Computed values

crystal, symmetry, case, method, remark, result
ReCu₂Cl₆, R3̄, -, PBEsol, not the ground state, hole mass (harmonic mean over directions) 1.732 m_e; largest spin moment on one atom 2.280 μB
AsFeO₃, R3m, shear strain of +4.5% between the [11̄00] and [0001] directions, PBE, -, hole mass (harmonic mean over directions) 1.345 m_e; largest spin moment on one atom 3.758 μB; energy relative to the unstrained cell 0.769 meV/atom; shear stress 0.431 GPa
sodium aurate, C2/m, -, PW91, doubtful, hole mass (harmonic mean over directions) 2.530 m_e
Hf2ZrSi3N8, P1, -2% biaxial strain in the (010) plane, optB88-vdW, -, hole mass (harmonic mean over directions) 1.471 m_e
Li₃Te₄TaO₁₂, P1, "(001)-plane biaxial strain: -2.25%, cell clamped out of plane", GLLB-SC, -, hole mass (harmonic mean over directions) 2.293 m_e
Ba₂ZrTiO₆, P4/mmm, -, optB88-vdW, doubtful, hole mass (harmonic mean over directions) 1.293 m_e
BaSrHfSnO₆, Pmmm, +0.8% uniaxial deformation along [010], r2SCAN, doubtful, hole mass (harmonic mean over directions) 1.202 m_e
ordered W₀.₇₅Mo₀.₂₅Se₂, Pmm2, "(010) biaxial strain, ε = -1.5%", GFN1-xTB (tight binding), doubtful, hole mass (harmonic mean over directions) 0.920 m_e
antifluorite K2O, Fm-3m, -, r2SCAN, doubtful, hole mass (harmonic mean over directions) 4.434 m_e
NaLiS2, P3m1, "+1.5% biaxial strain in the (0001) plane, other dimensions held", TASK, doubtful, hole mass (harmonic mean over directions) 1.376 m_e
CaCdCo₄O₈, F4̄3m, -, PBE, doubtful, hole mass (harmonic mean over directions) 5.409 m_e
AlGaB2N4, Amm2, -1% uniaxial strain along [001], LDA, -, hole mass (harmonic mean over directions) 0.627 m_e